{"compound": "amorphous InGaZnO4 (cooled at 270 K/ps)", "system": "O atom (bonded to 2 In and 1 Zn; 3.15 Å from the defect) at an O vacancy holding one H (charge -1; as H on metal; the missing O was bonded to 2 In and 1 Zn; nearest metals In at 1.9 Å, In at 2.0 Å, In at 2.6 Å, Ga at 3.2 Å and Ga at 3.3 Å)", "method": "HSE06 on r2SCAN geometries", "remark": "such values missed their lab check; a learned potential made the glass; metals trap two of the electrons, and in HSE06 such forms are almost never as stable as charge +1; includes a lasting rearrangement of the glass", "nuclear quadrupole coupling constant C_Q of ¹⁷O [MHz]": 4.28}